Compound	Space group	Theory	r2SCANh band gap [eV]	r²SCANh direct–fundamental gap difference [eV]
K$_{6}$Gd$_{4}$O$_{9}$	P2/m	r2SCANh	1.56	0.00